Formula & System & Functional & Remark & Result \\
\hline
SiO$_{2}$(101) (α-cristobalite, 4.9 single SiOH/nm²) & reaction O-H* + MoOCl4 → O-MoCl4(OH)*, 1.63 nm² supercell, gas pressure 10 Pa & transition-state theory on optB88-vdW//r²SCAN+rVV10 & r2SCAN+rVV10 missed its lab check on sticking probabilities; a higher saddle may lie on the way; the product can fall back, so it assumes a further step that takes 1 s; with estimated vibrations & log10 of the net turnover frequency in s⁻¹ at 150 °C, neglecting competing reactions -7.1; log10 of the net turnover frequency in s⁻¹ at 250 °C, neglecting competing reactions -8.4; log10 of the net turnover frequency in s⁻¹ at 350 °C, neglecting competing reactions -9.2; log10 of the net turnover frequency in s⁻¹ at 450 °C, neglecting competing reactions -9.8 \\
bare Ru(0001) slab & reaction Hf(OiPr)4 → C12H27HfO4* + H* (by C-H scission; Hf(OiPr)4 = tetraisopropoxohafnium) at a full inhibitor layer of aniline (bound by aniline → C6H6N* + ½ H2; 1.9 per nm²), 1.57 nm² supercell, gas pressure 10 Pa & transition-state theory on rev-vdW-DF2//r²SCAN+rVV10 & not checked against measurements; an unconfirmed saddle; assumes that the H is carried off; with estimated vibrations & log10 of the net turnover frequency in s⁻¹ at 150 °C, neglecting competing reactions 2.0; log10 of the net turnover frequency in s⁻¹ at 250 °C, neglecting competing reactions 3.0; log10 of the net turnover frequency in s⁻¹ at 350 °C, neglecting competing reactions 1.9 \\
NH$_{2}$/NH-terminated amorphous Si$_{3}$N$_{4}$ (4.3 NH$_{2}$/nm², 4.3 NH/nm²) & reaction N-H* + Ru(EtCp)(dmpd) → N-Ru(dmpd)* + EtCpH (Ru(EtCp)(dmpd) = (2,4-dimethylpentadienyl)(ethylcyclopentadienyl)ruthenium) at a full inhibitor layer of acetic acid (bound by AcOH + NH2* → C2H3O2* + NH3; 4.3 per nm²), less one molecule per cell,, 1.16 nm² supercell, gas pressure 10 Pa & transition-state theory on ωB97M-V//r²SCAN+rVV10 & not checked against measurements; a spectator ligand has slipped on or left its metal; its edge-sharing tetrahedra may be unusually reactive; one patch of a glass that a learned potential made; the slab has a lower form; with estimated vibrations & log10 of the net turnover frequency in s⁻¹ at 150 °C, neglecting competing reactions -28.9; log10 of the net turnover frequency in s⁻¹ at 250 °C, neglecting competing reactions -23.9; log10 of the net turnover frequency in s⁻¹ at 350 °C, neglecting competing reactions -20.5 \\
bare W(110) & reaction [S]* + Hf(NEtMe)4 → NEtMe* + [S]Hf(NEtMe)3* (Hf(NEtMe)4 = tetrakis(ethylmethylamido)hafnium) at a full inhibitor layer of butanethiol (bound by BuSH → C4H9* + S* + ½ H2; 2.7 per nm²), 1.48 nm² cell, gas at 10 Pa & transition-state theory on optB88-vdW//r²SCAN+rVV10 & not checked against measurements; an unconfirmed saddle; its electronic state is in doubt; the product can fall back, so it assumes a further step that takes 1 s; with estimated vibrations & log10 of the net turnover frequency in s⁻¹ at 150 °C, neglecting competing reactions -9.2; log10 of the net turnover frequency in s⁻¹ at 250 °C, neglecting competing reactions -11.4; log10 of the net turnover frequency in s⁻¹ at 350 °C, neglecting competing reactions -12.8 \\
OH-terminated amorphous Al$_{2}$O$_{3}$ (7.2 OH nm⁻²) & reaction O-H* + MoCl5 → O-MoCl4* + HCl at a full inhibitor layer of phenol (bound by phenol + OH* → C6H5O* + H2O; 3.6 per nm²), 1.11 nm² supercell, gas pressure 10 Pa & transition-state theory on HSE06-D3(BJ)//r²SCAN+rVV10 & not checked against measurements; from a constrained structure, not a true saddle; its electronic state is in doubt; one patch of a glass that a learned potential made; the slab has a lower form; with estimated vibrations & log10 of the net turnover frequency in s⁻¹ at 250 °C, neglecting competing reactions -19.8; log10 of the net turnover frequency in s⁻¹ at 400 °C, neglecting competing reactions -15.9; log10 of the net turnover frequency in s⁻¹ at 550 °C, neglecting competing reactions -13.4 \\